- TiN [Fm-3m, #225], tensile axis ∥ [111], all other σ_ij = 0: DFT-r2SCAN (remark: past the first instability in r2SCAN) length of the most stretched Ti–N bond at 47.5% tensile strain 2.443 angstrom